Computed values

Calculations on InAsO3 in Pnma with PBE0 (remark: without LO-TO splitting) yield a highest Γ-point phonon frequency of 727 cm-1.

Calculations on hexagonal ScZr7 in #187 with DFT (r2SCAN) yield an average volume per atom of 23.6 Å3/atom.